Calculated properties

- La4YGa5 [P4/mmm], (110) surface, 5.2 Å film: DFT-HSE06 work function 2.9 eV
- TiNb [I4/mmm], (110) surface, 11.4 Å film: vdW-DF2 work function 3.9 eV
- Mg4La2PtAg [Amm2], (010) surface, 11.0 Å film: r2SCAN+SOC work function 3.2 eV
- hexagonal GaAuTi<sub>4</sub>C<sub>2</sub> [P-6m2], (11-20) slab, 7.6 Å film: r2SCAN+SOC work function 3.4 eV